We ran r2SCAN on r2SCAN+rVV10 geometries on a surface Ru atom (bonded to 9 Ru, and to Cl of the adsorbate; 1.2 Å below the adsorbate-free surface's top heavy atom; one of 4 alike) beside reacted WCl6 (split into Cl4W (on O and Ru) and 2 × Cl (on Ru)) on Ru(0001)-(2×2) with 0.25 ML of O in hcp sites (0.99 nm⁻² coverage) (remark: other products may be lower) and found that its Ru Bader charge (ground state) is 0.09 e, its net Bader charge of the core-ionized ruthenium atom, core-hole charge included is -0.20 e and its initial-state Ru 3d5/2 CLS range over like atoms (max − min) is 0.29 eV.